{"compound": "SnGe", "space_group": "P-6m2", "system": "(11-20)-plane biaxial strain: +2%", "method": "GGA-PBEsol", "density of states within about 0.2 eV of the Fermi energy [states/eV per atom]": 0.069, "elastic strain energy [meV per atom]": 7.470, "average in-plane stress (tensile positive) [GPa]": 2.122}
{"compound": "RuCuAl4", "space_group": "Cmmm", "system": "(100)-plane biaxial strain: -1.5%", "method": "GGA-PBEsol", "density of states within about 0.2 eV of the Fermi energy [states/eV per atom]": 0.326, "elastic strain energy [meV per atom]": 5.356, "average in-plane stress (tensile positive) [GPa]": -4.214}
{"compound": "ScMoGa2", "space_group": "Pmm2", "method": "GGA-PBEsol", "density of states within about 0.2 eV of the Fermi energy [states/eV per atom]": 0.705, "mean Fermi speed [10⁵ m/s]": 3.147}
{"compound": "TiCu2Al", "space_group": "P4/mmm", "method": "GGA-PBEsol", "density of states within about 0.2 eV of the Fermi energy [states/eV per atom]": 0.880, "mean Fermi speed [10⁵ m/s]": 3.324}
{"compound": "B2 CoAl", "space_group": "Pm-3m", "method": "GGA-PBEsol", "density of states within about 0.2 eV of the Fermi energy [states/eV per atom]": 0.402}
{"compound": "ZrWS4", "space_group": "P2/m", "method": "r2SCAN+rVV10", "density of states within about 0.2 eV of the Fermi energy [states/eV per atom]": 0.530}
{"compound": "CuHg3S4", "space_group": "Pmm2", "system": "(010)-plane biaxial strain: +1%", "method": "GGA-PBE", "density of states within about 0.2 eV of the Fermi energy [states/eV per atom]": 0.410}
{"compound": "W4FeNiB4", "space_group": "C2/m", "system": "+3% equibiaxial strain in (100), other strain components zero", "method": "GGA-PBEsol", "density of states within about 0.2 eV of the Fermi energy [states/eV per atom]": 0.420, "elastic strain energy [meV per atom]": 44.05, "average in-plane stress (tensile positive) [GPa]": 21.67}